First-principles data

According to PBEsol, with HSE06's band energies, ordered W0.5Mo0.5S2 in Pmma (carriers: holes) has a full-matrix-element hole mobility along the axis where it is largest of 17 cm²/(V s), a hole weighted mobility μw (mobility × DOS mass^(3/2)) of 6 cm²/(V s), a τm (holes) of 4 fs, an absolute value of the Seebeck coefficient S at p = 10¹⁸ cm⁻³ (p-type, same model) of 390 μV K⁻¹, an acoustic-phonon contribution to the hole resistivity, to the nearest 5% of 95 % and a hole density-of-states effective mass (HSE06 bands) of 0.68 m_e. At the PBEsol, with HSE06's band energies level, ordered WTe0.5Se0.75S0.75 in R3m (carriers: holes) shows a full-matrix-element hole mobility along the axis where it is largest of 230 cm²/(V s), a μh ⊥ c (tetragonal, trigonal or hexagonal) of 230 cm²/(V s), a hole weighted mobility μw (mobility × DOS mass^(3/2)) of 160 cm²/(V s), a τm (holes) of 97 fs, an absolute value of the Seebeck coefficient S at p = 10¹⁸ cm⁻³ (p-type, same model) of 440 μV K⁻¹ and a hole density-of-states effective mass (HSE06 bands) of 0.85 m_e. At the PBEsol, with HSE06's band energies level, hexagonal cadmium selenide (carriers: holes) shows a full-matrix-element hole mobility along the axis where it is largest of 47 cm²/(V s), a μh ⊥ c (tetragonal, trigonal or hexagonal) of 47 cm²/(V s), a hole mobility parallel to the c axis of a uniaxial crystal of 38 cm²/(V s), a hole weighted mobility μw (mobility × DOS mass^(3/2)) of 45 cm²/(V s), a τm (holes) of 24 fs and an absolute value of the Seebeck coefficient S at p = 10¹⁸ cm⁻³ (p-type, same model) of 500 μV K⁻¹. According to PBEsol, with HSE06's band energies, BeCdTe2 in P-4m2 (carriers: holes) has a full-matrix-element hole mobility along the axis where it is largest of 330 cm²/(V s), a μh ⊥ c (tetragonal, trigonal or hexagonal) of 330 cm²/(V s), a hole mobility parallel to the c axis of a uniaxial crystal of 210 cm²/(V s), a hole weighted mobility μw (mobility × DOS mass^(3/2)) of 45 cm²/(V s), a τm (holes) of 53 fs and an absolute value of the Seebeck coefficient S at p = 10¹⁸ cm⁻³ (p-type, same model) of 310 μV K⁻¹. According to PBEsol, with HSE06's band energies, Y2TeS2 in P-3m1 (carriers: holes) has a full-matrix-element hole mobility along the axis where it is largest of 61 cm²/(V s), a μh ⊥ c (tetragonal, trigonal or hexagonal) of 53 cm²/(V s), a hole mobility parallel to the c axis of a uniaxial crystal of 61 cm²/(V s), a hole weighted mobility μw (mobility × DOS mass^(3/2)) of 18 cm²/(V s), a τm (holes) of 18 fs and an absolute value of the Seebeck coefficient S at p = 10¹⁸ cm⁻³ (p-type, same model) of 370 μV K⁻¹. According to PBEsol, with HSE06's band energies, Au3KRb3Br in R-3m (carriers: holes) has a full-matrix-element hole mobility along the axis where it is largest of 110 cm²/(V s), a μh ⊥ c (tetragonal, trigonal or hexagonal) of 100 cm²/(V s), a hole mobility parallel to the c axis of a uniaxial crystal of 110 cm²/(V s), a hole weighted mobility μw (mobility × DOS mass^(3/2)) of 11 cm²/(V s), a τm (holes) of 14 fs and an absolute value of the Seebeck coefficient S at p = 10¹⁸ cm⁻³ (p-type, same model) of 310 μV K⁻¹. At the PBEsol, with HSE06's band energies level, BN in P63/mmc (carriers: holes) shows a full-matrix-element hole mobility along the axis where it is largest of 150 cm²/(V s), a μh ⊥ c (tetragonal, trigonal or hexagonal) of 150 cm²/(V s), a hole mobility parallel to the c axis of a uniaxial crystal of 16 cm²/(V s), a hole weighted mobility μw (mobility × DOS mass^(3/2)) of 2100 cm²/(V s), a τm (holes) of 95 fs and an absolute value of the Seebeck coefficient S at p = 10¹⁸ cm⁻³ (p-type, same model) of 700 μV K⁻¹. According to PBEsol, with HSE06's band energies, Be3ZnSe4 in P-43m (carriers: holes) has a full-matrix-element hole mobility along the axis where it is largest of 120 cm²/(V s), a hole weighted mobility μw (mobility × DOS mass^(3/2)) of 130 cm²/(V s), a τm (holes) of 45 fs, an absolute value of the Seebeck coefficient S at p = 10¹⁸ cm⁻³ (p-type, same model) of 450 μV K⁻¹, an acoustic-phonon contribution to the hole resistivity, to the nearest 5% of 15 % and a hole density-of-states effective mass (HSE06 bands) of 1.06 m_e.